TaN (P-6m2), Cu migration by the interstitial mechanism / optB86b-vdW on r2SCAN geometries (remark: not checked against measurements; a lower path may be missing) / migration barrier in all three dimensions 3.86 eV / formation energy of the highest transition state for Cu migration, referenced to bulk Cu 11.55 eV